Simulation summary

r²SCAN gives PdPtRhHf (space group No. 47) a ΔHf of -0.96 eV per atom.
GGA-PBEsol predicts that YTe (space group No. 129) (on the lattice of ScTe) has a DOS within ~0.2 eV of EF of 0.453 states/eV per atom, an avg. Fermi velocity vF of 5.868 10⁵ m/s, a Drude plasma energy ħω_p averaged over directions of 4.273 eV, an intraband plasma frequency ωp (E ∥ ab) of 4.840 eV, a Drude plasma frequency for light polarized along c of 2.814 eV and a direction-averaged resistivity scaling figure of merit (ρ0λ) of 16.95 10⁻¹⁶ Ω m².
vdW-DF-cx predicts that RhTi3 (space group No. 225) (remark: not the ground state) has a lowest Γ-point phonon frequency excluding acoustic modes (imaginary reported as negative) of 189.5 1/cm.
r²SCAN gives Ir2HfSc2 (space group No. 164) an a of 4.475 Å, a lattice parameter c of 5.679 Å, a density of 11.01 g/cm3 and a ⟨dNN⟩ of 2.759 Å.
GGA-PBEsol gives Bi2CaSrB2S8 (space group No. 8) (remark: doubtful: two programs disagree under PBEsol) a volume per atom of 22.6 Å^3/atom.
r²SCAN predicts that IrAsTe (space group No. 31) (+2% biaxial strain in the (100) plane, other dimensions held) has a strain energy of 16.71 meV/atom and an average in-plane stress (σxx + σyy)/2 (tensile > 0) of 6.154 GPa.
DFT-LDA predicts that Cu2ScBaGe2 (space group No. 164) has a volume per atom of 19.5 Å^3/atom.
MACE-MPA-0+D3(BJ) (machine-learned potential) predicts that Ca3SiO5 (space group No. 215) (remark: without LO-TO splitting) has a highest Γ-point phonon frequency of 910 1/cm.
OFR2 predicts that TaNb2Pd6Al3 (space group Cmmm) has a ΔHf of -0.60 eV per atom.
r²SCAN gives CuRuTa2 (space group No. 65) a volume per atom of 15.3 Å^3/atom.
DFT-LDA gives NiSrF6 (space group No. 166) (at 16 GPa) a lowest Γ-point phonon frequency excluding acoustic modes (imaginary reported as negative) of -124.4 1/cm.
HSE gives Au5Mn (space group No. 189) a volume per atom of 17.4 Å^3/atom.
GGA-PBEsol predicts that ordered Sn0.1Si0.3Ge0.6 (space group No. 8) (at 8 GPa) has a volume per atom of 20.9 Å^3/atom.
GGA-PBEsol predicts that Li2HF (space group No. 12) has a hole eff. mass (directional harmonic avg.) of 1.407 m_0, an arithmetic mean of the Voigt and Reuss shear moduli of 46.81 GPa, a VRH-averaged elastic modulus E of 108.3 GPa, a maximum phonon frequency at Γ (simulation cell) of 1005 1/cm, a mixing energy relative to LiF and LiH in the Fm-3m structure of 21.15 meV/atom and a Poisson's ratio from the Hill-averaged bulk and shear moduli of 0.157.
PET-MAD-S 1.6 (machine-learned potential) predicts that BiCdMgLi2Sb (space group No. 25) (+3.6% shear strain between [001] and [100]) has a lowest Γ-point phonon frequency excluding acoustic modes (imaginary reported as negative) of 54.08 1/cm.
HSEsol gives beta-TeO3 (at 8 GPa) a theoretical minimum vertical band gap of 3.300 eV.
CHGNet 0.3.0 (machine-learned potential) predicts that EuMg2As2 (space group No. 164) (-1.5% biaxial strain in the (0001) plane) has a strain energy of 2.625 meV/atom and an average in-plane stress (σxx + σyy)/2 (tensile > 0) of -1.166 GPa.
GGA-PBEsol predicts that SnCu4Zr (space group No. 216) has a volume per atom of 14.5 Å^3/atom.
HSE06+D3 gives F (space group No. 166) (at 2 GPa) (remark: doubtful: two programs disagree under rVV10) a theoretical bandgap of 5.74 eV.
r²SCAN predicts that AlGaPd2Cd4 (space group No. 187) has a phonon resistivity ρph perpendicular to c at T = 300 K of 6.668 μΩ·cm, a c-axis ρe-ph at 300 K of 22.08 μΩ·cm, a total EPC strength λ of 0.281 and an electronic mean free path ℓ at 300 K of 16.98 nm.
GGA-PBEsol predicts that Mo3SiGe5 (space group No. 5) has a volume per atom of 14.6 Å^3/atom.
GGA-PBEsol gives Cs4TlICl4 (space group I4/m) a vL (polycrystal) of 2.339 km/s, a shear sound speed (polycrystalline) of 1.241 km/s and an elastic Debye temperature θD of 119.3 K.
r²SCAN predicts that Fe3Se4 (space group Fd-3m) (remark: not the ground state; doubtful) has a lowest Γ-point phonon frequency excluding acoustic modes (imaginary reported as negative) of -201.8 1/cm.
r2SCAN+SOC predicts that ZrHf3Ge4Sb4 (space group No. 107) (at 2 GPa) has a DOS within ~0.4 eV of EF of 0.322 states/eV per atom.